DFT results

Q: What does HSE06 give for Mg on Si's site next to Si on C's site in 4H-SiC (P63mc) (4H polytype, charge +1, spin 1/2, on the hexagonal site of Si and the quasi-cubic site of C, about Cs symmetry, nucleus: C with 3 Si at 1.87 to 1.99 Å and 1 Mg at 2.14 Å, 2.33 Å from the atom with the most spin, mean of 2 alike) (remark: this charge is never the stable one)?
A: The A(¹³C) principal value (smallest in magnitude) is 31.7 MHz, the A(¹³C) principal value (second largest in magnitude) is 31.9 MHz, the principal ¹³C hyperfine coupling constant of largest magnitude is 52.6 MHz and the core-polarization correction to the ¹³C Fermi-contact hyperfine coupling is -7.36 MHz.